Computed values

An O atom (bonded to 1 Ga and 2 Zn; 3.80 Å from the defect) at interstitial H (charge -1; as H on metal; nearest metals Ga at 1.6 Å, Zn at 2.4 Å, Zn at 2.4 Å, Zn at 2.8 Å and In at 3.0 Å) in a-InGaZnO4 (low density, 5.24 g/cc) was studied in r2SCAN meta-GGA (remark: not checked against measurements; a learned potential made the glass; usually not the lowest form at this charge; without the cell's charged background, about 0.2 eV higher per unit of positive charge; with the core hole its sign may differ), where its initial-state O 1s core-level shift (CLS) from the mean O binding energy in the defect-free film equals -0.27 eV and its O 1s binding energy shift in the initial-state approximation, relative to the same atom without the defect equals -0.07 eV.